r2SCAN run on rhombohedral lanthanum aluminum oxide, (112̄0) facet, 8.0 Å thick film finished: surface energy γ = 1.49 J m⁻²
PBE run on Ga2Al2N3As (Pm), C substituting for N (site 2 of 3), 8.33% C finished: DOS near E_F (about ±0.4 eV) = 0.058 states/eV per atom
r2SCAN run on ordered Ge₀.₂₅Sn₀.₂₅Si₀.₅O₂ (Immm, no. 71) finished: direction-averaged hole mass m_h (harmonic mean) = 1.387 m_0
PBEsol run on MnCoPdNi (Pmm2) finished: net spin moment = 1.55 μB/atom